First-principles data

1. dissociation of adsorbed NHNH into 2 adsorbed NH on Ru(0001): rev-vdW-DF2 (remark: this method missed its lab check) forward activation barrier from the adsorbed reactant 0.68 eV, transition-state energy referenced to the vapor-phase reactant -1.94 eV